Calculated properties

At the r²SCAN level, an O atom (neighbours Ga at 1.91 Å (which has 4 O), Zn at 2.02 Å (4 O), In at 2.18 Å (4 O), In at 2.21 Å (5 O); 3.13 Å from the defect) at an O vacancy holding one H (charge 0; as H on metal; the missing O was bonded to 1 In, 1 Ga and 1 Zn; nearest metals In at 1.7 Å, Zn at 2.2 Å, Zn at 3.2 Å, In at 3.4 Å and Ga at 3.4 Å) in low-density amorphous structure of InGaZnO4 at 4.75 grams per cubic centimetre (remark: not checked against measurements; a learned potential made the glass; this form is never the stable one in HSE06) shows an isotropic ¹⁷O hyperfine coupling of -63.5 MHz, a principal ¹⁷O hyperfine value (smallest in size) of -52.5 MHz, a principal ¹⁷O hyperfine value (middle in size) of -52.9 MHz and a principal ¹⁷O hyperfine value (largest in size) of -85.1 MHz. According to LAK on r2SCAN geometries, an O atom (neighbours Ga at 1.91 Å (which has 3 O), Zn at 1.99 Å (4 O), In at 2.09 Å (5 O), Zn at 2.10 Å (5 O); 2.51 Å from the defect) at an O vacancy (charge +1; the missing O was bonded to 1 In and 2 Ga; nearest metals Ga at 1.8 Å, Ga at 2.0 Å, In at 2.3 Å, Ga at 3.4 Å and Zn at 3.6 Å) in In-Ga-Zn oxide (amorphous, 2:3:1 metal atomic ratio) (remark: not checked against measurements; a learned potential made the glass; this form is never the stable one in HSE06) has an isotropic ¹⁷O hyperfine coupling of -88.0 MHz, a principal ¹⁷O hyperfine value (smallest in size) of -75.0 MHz, a principal ¹⁷O hyperfine value (middle in size) of -75.0 MHz and a principal ¹⁷O hyperfine value (largest in size) of -113 MHz. At the HSE06 on r2SCAN geometries level, an O atom (neighbours Ga at 1.89 Å (which has 4 O), Zn at 2.12 Å (4 O), In at 2.12 Å (5 O), In at 2.20 Å (5 O); 2.66 Å from the defect) at interstitial H (charge 0; as H on metal; nearest metals Zn at 1.7 Å, Ga at 2.5 Å, In at 2.8 Å, Ga at 2.9 Å and In at 2.9 Å) in In-Ga-Zn oxide (amorphous, 3:2:1 metal atomic ratio) (remark: a learned potential made the glass; this form is never the stable one in HSE06) shows an isotropic ¹⁷O hyperfine coupling of -15.2 MHz, a principal ¹⁷O hyperfine value (smallest in size) of -6.9 MHz, a principal ¹⁷O hyperfine value (middle in size) of -7.0 MHz and a principal ¹⁷O hyperfine value (largest in size) of -31.6 MHz. At the LAK on r2SCAN geometries level, an O atom (neighbours In at 2.16 Å (which has 6 O), In at 2.16 Å (4 O), In at 2.19 Å (5 O), In at 2.34 Å (6 O); 3.25 Å from the defect) at an O vacancy (charge +1; the missing O was bonded to 1 In and 3 Zn; nearest metals In at 2.1 Å, Zn at 2.2 Å, Zn at 2.5 Å, Zn at 2.7 Å and Zn at 3.3 Å) in In-Ga-Zn oxide (amorphous, 3:1:1 metal atomic ratio) (remark: not checked against measurements; a learned potential made the glass; it may ionize in a larger cell; this form is never the stable one in HSE06) shows an isotropic ¹⁷O hyperfine coupling of -73.9 MHz, a principal ¹⁷O hyperfine value (smallest in size) of -66.7 MHz, a principal ¹⁷O hyperfine value (middle in size) of -67.0 MHz and a principal ¹⁷O hyperfine value (largest in size) of -88.1 MHz. According to HSE06 on r2SCAN geometries, an O atom (neighbours Ga at 1.91 Å (which has 5 O), In at 2.15 Å (5 O), In at 2.20 Å (5 O), In at 2.51 Å (6 O); 2.63 Å from the defect) at an O vacancy (charge +1; the missing O was bonded to 3 In and 1 Ga; nearest metals In at 2.1 Å, In at 2.1 Å, Ga at 2.4 Å, In at 2.6 Å and In at 3.6 Å) in amorphous In-Ga-O with In:Ga = 3:1 (remark: not checked against measurements; a learned potential made the glass; it may ionize in a larger cell; this form is never the stable one in HSE06) has an isotropic ¹⁷O hyperfine coupling of -50.1 MHz, a principal ¹⁷O hyperfine value (smallest in size) of -42.2 MHz, a principal ¹⁷O hyperfine value (middle in size) of -42.3 MHz and a principal ¹⁷O hyperfine value (largest in size) of -65.8 MHz. At the r²SCAN level, an O atom (neighbours Ga at 1.87 Å (which has 4 O), Ga at 1.87 Å (4 O), Ga at 1.91 Å (3 O); 3.04 Å from the defect) at an O vacancy holding one H (charge 0; as H on metal; the missing O was bonded to 1 Ga and 3 Zn; nearest metals Ga at 2.0 Å, Zn at 2.0 Å, Zn at 2.3 Å, Zn at 2.6 Å and Ga at 3.5 Å) in amorphous Ga-Zn oxide (Ga:Zn = 1:2) (remark: not checked against measurements; a learned potential made the glass; this form is never the stable one in HSE06) shows an isotropic ¹⁷O hyperfine coupling of -90.0 MHz, a principal ¹⁷O hyperfine value (smallest in size) of -81.0 MHz, a principal ¹⁷O hyperfine value (middle in size) of -81.0 MHz and a principal ¹⁷O hyperfine value (largest in size) of -108 MHz. At the r²SCAN level, an O atom (neighbours Ga at 1.86 Å (which has 3 O), Zn at 1.93 Å (4 O), In at 2.06 Å (5 O); 3.09 Å from the defect) at an O vacancy (charge +1; the missing O was bonded to 2 Ga and 1 Zn; nearest metals Zn at 1.8 Å, Ga at 1.9 Å, Ga at 2.3 Å, Ga at 2.9 Å and Ga at 3.6 Å) in In-Ga-Zn oxide (amorphous, 1:2:1 metal atomic ratio) (remark: not checked against measurements; a learned potential made the glass; this form is never the stable one in HSE06) shows an isotropic ¹⁷O hyperfine coupling of -53.2 MHz, a principal ¹⁷O hyperfine value (smallest in size) of -42.7 MHz, a principal ¹⁷O hyperfine value (middle in size) of -43.1 MHz and a principal ¹⁷O hyperfine value (largest in size) of -73.7 MHz. According to r²SCAN, an O atom (neighbours In at 2.15 Å (which has 6 O), In at 2.18 Å (5 O), In at 2.20 Å (4 O), In at 2.56 Å (6 O); 3.33 Å from the defect) at an O vacancy (charge +1; the missing O was bonded to 3 In; nearest metals In at 2.1 Å, In at 2.5 Å, In at 2.6 Å, In at 3.1 Å and In at 3.3 Å) in amorphous In-Zn-O with In:Zn = 5:1 (remark: not checked against measurements; a learned potential made the glass; it may ionize in a larger cell; this form is never the stable one in HSE06) has an isotropic ¹⁷O hyperfine coupling of -74.0 MHz, a principal ¹⁷O hyperfine value (smallest in size) of -64.0 MHz, a principal ¹⁷O hyperfine value (middle in size) of -65.0 MHz and a principal ¹⁷O hyperfine value (largest in size) of -93.0 MHz. According to LAK on r2SCAN geometries, an O atom (neighbours Ga at 1.88 Å (which has 3 O), Ga at 1.91 Å (4 O), Zn at 2.11 Å (4 O); 2.83 Å from the defect) at an O vacancy holding one H (charge 0; as H on metal; the missing O was bonded to 1 Ga and 3 Zn; nearest metals Zn at 2.0 Å, Zn at 2.0 Å, Ga at 2.0 Å, Zn at 2.1 Å and Zn at 3.6 Å) in amorphous Ga-Zn-O with Ga:Zn = 1:1 (remark: not checked against measurements; a learned potential made the glass; this form is never the stable one in HSE06) has an isotropic ¹⁷O hyperfine coupling of -101 MHz, a principal ¹⁷O hyperfine value (smallest in size) of -84.0 MHz, a principal ¹⁷O hyperfine value (middle in size) of -85.0 MHz and a principal ¹⁷O hyperfine value (largest in size) of -134 MHz. According to HSE06 on r2SCAN geometries, an O atom (neighbours Zn at 2.16 Å (which has 5 O), In at 2.18 Å (5 O), In at 2.20 Å (5 O), In at 2.26 Å (5 O); 2.82 Å from the defect) at an O vacancy (charge +1; the missing O was bonded to 4 In; nearest metals In at 2.2 Å, In at 2.3 Å, In at 2.4 Å, In at 2.5 Å and In at 3.2 Å) in In-Ga-Zn oxide (amorphous, 4:2:3 metal atomic ratio) (remark: not checked against measurements; a learned potential made the glass; it may ionize in a larger cell; this form is never the stable one in HSE06) has an isotropic ¹⁷O hyperfine coupling of -91.0 MHz, a principal ¹⁷O hyperfine value (smallest in size) of -84.0 MHz, a principal ¹⁷O hyperfine value (middle in size) of -85.0 MHz and a principal ¹⁷O hyperfine value (largest in size) of -105 MHz. At the r²SCAN level, an O atom (neighbours Ga at 1.90 Å (which has 4 O), Ga at 1.90 Å (3 O), Ga at 2.01 Å (5 O); 2.61 Å from the defect) at an O vacancy (charge +1; the missing O was bonded to 1 Ga and 2 Zn; nearest metals Ga at 1.9 Å, Zn at 2.3 Å, Zn at 2.5 Å, Ga at 3.3 Å and Ga at 3.5 Å) in amorphous Ga-Zn-O with Ga:Zn = 5:1 (remark: not checked against measurements; a learned potential made the glass; this form is never the stable one in HSE06) shows an isotropic ¹⁷O hyperfine coupling of -72.3 MHz, a principal ¹⁷O hyperfine value (smallest in size) of -60.1 MHz, a principal ¹⁷O hyperfine value (middle in size) of -60.5 MHz and a principal ¹⁷O hyperfine value (largest in size) of -96.3 MHz. According to r²SCAN, an O atom (neighbours Ga at 1.87 Å (which has 3 O), In at 2.23 Å (5 O), In at 2.29 Å (6 O), In at 2.32 Å (6 O); 2.68 Å from the defect) at an O vacancy (charge +1; the missing O was bonded to 2 In, 1 Ga and 1 Zn; nearest metals Ga at 1.8 Å, In at 2.0 Å, Zn at 2.4 Å, In at 2.7 Å and In at 3.6 Å) in In-Ga-Zn oxide (amorphous, 5:1:6 metal atomic ratio) (remark: not checked against measurements; a learned potential made the glass; this form is never the stable one in HSE06) has an isotropic ¹⁷O hyperfine coupling of -44.6 MHz, a principal ¹⁷O hyperfine value (smallest in size) of -31.1 MHz, a principal ¹⁷O hyperfine value (middle in size) of -31.3 MHz and a principal ¹⁷O hyperfine value (largest in size) of -71.3 MHz. At the LAK on r2SCAN geometries level, an O atom (neighbours Zn at 2.08 Å (which has 4 O), In at 2.17 Å (5 O), In at 2.25 Å (6 O), In at 2.27 Å (6 O); 2.4 Å from the defect) at interstitial H (charge 0; as H on metal; nearest metals In at 2.4 Å, Zn at 2.7 Å, Zn at 2.8 Å, Zn at 3.0 Å and In at 3.1 Å) in In-Ga-Zn oxide (amorphous, 3:1:2 metal atomic ratio) (remark: a learned potential made the glass; the structure isn't a minimum in HSE06; this form is never the stable one in HSE06) shows an isotropic ¹⁷O hyperfine coupling of -30.2 MHz, a principal ¹⁷O hyperfine value (smallest in size) of -17.1 MHz, a principal ¹⁷O hyperfine value (middle in size) of -17.2 MHz and a principal ¹⁷O hyperfine value (largest in size) of -56.1 MHz. At the HSE06 on r2SCAN geometries level, an O atom (neighbours Zn at 1.86 Å (which has 3 O), In at 2.21 Å (6 O), In at 2.22 Å (5 O), In at 2.29 Å (5 O); 2.74 Å from the defect) at an O vacancy (charge +1; the missing O was bonded to 3 In and 1 Zn; nearest metals In at 2.0 Å, Zn at 2.1 Å, In at 2.3 Å, In at 2.3 Å and In at 3.7 Å) in In-Ga-Zn oxide (amorphous, 2:1:1 metal atomic ratio) (remark: not checked against measurements; a learned potential made the glass; it may ionize in a larger cell; this form is never the stable one in HSE06) shows an isotropic ¹⁷O hyperfine coupling of -83.0 MHz, a principal ¹⁷O hyperfine value (smallest in size) of -73.0 MHz, a principal ¹⁷O hyperfine value (middle in size) of -73.0 MHz and a principal ¹⁷O hyperfine value (largest in size) of -103 MHz. At the HSE06 on r2SCAN geometries level, an O atom (neighbours Zn at 1.99 Å (which has 4 O), In at 2.07 Å (4 O), In at 2.17 Å (6 O); 2.83 Å from the defect) at an O vacancy (charge +1; the missing O was bonded to 2 In and 1 Ga; nearest metals In at 2.1 Å, Ga at 2.5 Å, In at 2.6 Å, Zn at 3.1 Å and In at 4.0 Å) in In-Ga-Zn oxide (amorphous, 1:1:2 metal atomic ratio) (remark: not checked against measurements; a learned potential made the glass; this form is never the stable one in HSE06) shows an isotropic ¹⁷O hyperfine coupling of -45.6 MHz, a principal ¹⁷O hyperfine value (smallest in size) of -34.3 MHz, a principal ¹⁷O hyperfine value (middle in size) of -35.7 MHz and a principal ¹⁷O hyperfine value (largest in size) of -66.9 MHz. At the LAK on r2SCAN geometries level, an O atom (neighbours Ga at 1.86 Å (which has 3 O), Ga at 1.88 Å (4 O), In at 2.25 Å (6 O); 2.88 Å from the defect) at an O vacancy (charge +1; the missing O was bonded to 1 In and 2 Ga; nearest metals Ga at 1.8 Å, Ga at 1.9 Å, In at 2.0 Å, Ga at 3.0 Å and Ga at 3.3 Å) in amorphous In-Ga-O with In:Ga = 1:2 (remark: not checked against measurements; a learned potential made the glass; this form is never the stable one in HSE06) shows an isotropic ¹⁷O hyperfine coupling of -61.0 MHz, a principal ¹⁷O hyperfine value (smallest in size) of -51.1 MHz, a principal ¹⁷O hyperfine value (middle in size) of -51.5 MHz and a principal ¹⁷O hyperfine value (largest in size) of -80.3 MHz. At the r²SCAN level, an O atom (neighbours Ga at 1.88 Å (which has 3 O), Zn at 2.00 Å (4 O), Zn at 2.07 Å (5 O), Zn at 2.16 Å (4 O); 3.02 Å from the defect) at an O vacancy (charge +1; the missing O was bonded to 2 Ga and 1 Zn; nearest metals Ga at 1.7 Å, Ga at 1.8 Å, Zn at 2.6 Å, Zn at 3.2 Å and Ga at 3.3 Å) in In-Ga-Zn oxide (amorphous, 1:3:6 metal atomic ratio) (remark: not checked against measurements; a learned potential made the glass; this form is never the stable one in HSE06) shows an isotropic ¹⁷O hyperfine coupling of -23.1 MHz, a principal ¹⁷O hyperfine value (smallest in size) of -11.2 MHz, a principal ¹⁷O hyperfine value (middle in size) of -11.5 MHz and a principal ¹⁷O hyperfine value (largest in size) of -46.6 MHz. At the LAK on r2SCAN geometries level, an O atom (neighbours Ga at 1.90 Å (which has 5 O), Ga at 1.91 Å (4 O), Ga at 1.92 Å (3 O); 3.11 Å from the defect) at an O vacancy (charge +1; the missing O was bonded to 3 Ga; nearest metals Ga at 1.7 Å, Ga at 2.7 Å, Ga at 2.7 Å, Ga at 3.2 Å and Ga at 3.3 Å) in amorphous In-Ga-O with In:Ga = 1:5 (remark: not checked against measurements; a learned potential made the glass; this form is never the stable one in HSE06) shows an isotropic ¹⁷O hyperfine coupling of -56.2 MHz, a principal ¹⁷O hyperfine value (smallest in size) of -47.6 MHz, a principal ¹⁷O hyperfine value (middle in size) of -47.7 MHz and a principal ¹⁷O hyperfine value (largest in size) of -73.4 MHz. At the r²SCAN level, an O atom (neighbours Ga at 1.92 Å (which has 4 O), Zn at 1.98 Å (3 O), In at 2.13 Å (5 O); 2.26 Å from the defect) at an O vacancy holding one H (charge 0; as H on metal; the missing O was bonded to 2 Ga and 2 Zn; nearest metals Zn at 1.4 Å, Ga at 1.9 Å, Ga at 2.3 Å, Zn at 2.6 Å and Zn at 3.0 Å) in amorphous In-Ga-Zn oxide (In:Ga:Zn = 1:1:4) (remark: not checked against measurements; a learned potential made the glass; this form is never the stable one in HSE06) shows an isotropic ¹⁷O hyperfine coupling of -14.6 MHz, a principal ¹⁷O hyperfine value (smallest in size) of -1.3 MHz, a principal ¹⁷O hyperfine value (middle in size) of -2.2 MHz and a principal ¹⁷O hyperfine value (largest in size) of -40.2 MHz. At the HSE06 on r2SCAN geometries level, an O atom (neighbours Ga at 1.85 Å (which has 5 O), Ga at 2.03 Å (4 O), Zn at 2.04 Å (5 O), In at 2.15 Å (6 O); 2.8 Å from the defect) at an O vacancy (charge +1; the missing O was bonded to 2 Ga; nearest metals Ga at 1.9 Å, Ga at 2.4 Å, Zn at 2.7 Å, Ga at 2.9 Å and Zn at 3.0 Å) in In-Ga-Zn oxide (amorphous, 1:4:1 metal atomic ratio) (remark: not checked against measurements; a learned potential made the glass; this form is never the stable one in HSE06) shows an isotropic ¹⁷O hyperfine coupling of -78.2 MHz, a principal ¹⁷O hyperfine value (smallest in size) of -69.1 MHz, a principal ¹⁷O hyperfine value (middle in size) of -69.1 MHz and a principal ¹⁷O hyperfine value (largest in size) of -96.5 MHz. According to r²SCAN, an O atom (neighbours Ga at 1.86 Å (which has 4 O), Ga at 1.87 Å (3 O), Ga at 1.95 Å (5 O); 2.95 Å from the defect) at an O vacancy (charge +1; the missing O was bonded to 3 Ga; nearest metals Ga at 1.7 Å, Ga at 2.5 Å, Ga at 2.6 Å, Ga at 3.6 Å and Ga at 3.6 Å) in Ga2O3 in the amorphous phase (remark: not checked against measurements; a learned potential made the glass; this form is never the stable one in HSE06) has an isotropic ¹⁷O hyperfine coupling of -75.0 MHz, a principal ¹⁷O hyperfine value (smallest in size) of -66.0 MHz, a principal ¹⁷O hyperfine value (middle in size) of -66.4 MHz and a principal ¹⁷O hyperfine value (largest in size) of -92.5 MHz. According to HSE06 on r2SCAN geometries, an O atom (neighbours Ga at 1.87 Å (which has 3 O), Ga at 1.88 Å (4 O), In at 2.16 Å (5 O); 2.95 Å from the defect) at an O vacancy holding one H (charge 0; as H on metal; the missing O was bonded to 3 Ga; nearest metals Ga at 1.9 Å, Ga at 1.9 Å, Ga at 2.5 Å, Ga at 3.3 Å and Ga at 3.3 Å) in amorphous In-Ga-Zn oxide (In:Ga:Zn = 1:3:2) (remark: not checked against measurements; a learned potential made the glass; this form is never the stable one in HSE06) has an isotropic ¹⁷O hyperfine coupling of -83.0 MHz, a principal ¹⁷O hyperfine value (smallest in size) of -66.0 MHz, a principal ¹⁷O hyperfine value (middle in size) of -67.0 MHz and a principal ¹⁷O hyperfine value (largest in size) of -116 MHz. At the LAK on r2SCAN geometries level, an O atom (neighbours Zn at 1.94 Å (which has 3 O), Zn at 2.01 Å (5 O), Zn at 2.01 Å (4 O), Zn at 2.06 Å (4 O); 2.79 Å from the defect) at an O vacancy (charge +1; the missing O was bonded to 4 Zn; nearest metals Zn at 1.8 Å, Zn at 1.9 Å, Zn at 2.4 Å, Zn at 3.0 Å and Zn at 3.1 Å) in amorphous Ga-Zn oxide (Ga:Zn = 1:5) (remark: not checked against measurements; a learned potential made the glass; this form is never the stable one in HSE06) shows an isotropic ¹⁷O hyperfine coupling of -40.0 MHz, a principal ¹⁷O hyperfine value (smallest in size) of -31.3 MHz, a principal ¹⁷O hyperfine value (middle in size) of -31.4 MHz and a principal ¹⁷O hyperfine value (largest in size) of -57.3 MHz.